| Formula | Space group | System | Theory | Electron affinity [eV] |
|---|---|---|---|---|
| cubic potassium germanium fluoride | - | (110) slab, 5.8 Å thick | HSE | 1.54 |
| SrTeF6 | C2/m, No. 12 | (100) slab, 8.9 Å thick | GGA-PBEsol | 2.62 |
| Cs2PdSb2 | Cmcm, No. 63 | (010) slab, 22.6 Å thick | HSE | 1.28 |
| K2MgSnTe4 | I-42m, No. 121 | (100) slab, 12.8 Å thick | r²SCAN | 4.16 |
| PdNiF6 | R-3, No. 148 | (11-20) slab, 9.8 Å thick | GGA-PBEsol | 7.88 |
| MoSn2O6 | P42/mnm | (001) surface, 9.7 Å film | GGA-PBEsol | 4.28 |
| potassium cyanide (KCN) | Cc, No. 9 | (010) slab, 10.9 Å thick | HSE12 | 0.56 |
| dialuminum triselenide (Al2Se3) | Imm2, No. 44 | (110) slab, 10.9 Å thick | TASK | 3.39 |